Simulation summary

Compound	System	Functional	Remark	Ionisation energy (from the bulk band edge, mean of both faces) [eV]
free-standing (112) slab of tetragonal (P42/nmc) HfO2 with 8 cation layers	bare surfaces, 1 × 2 lateral supercell, indices for lattice parameters 3.6, 3.6 and 5.2 Å	r2SCAN+rVV10	the same calculation in HSE06 missed its lab check; it may have no barrier to the lower form; only metastable; the k-mesh can miss a band edge	7.19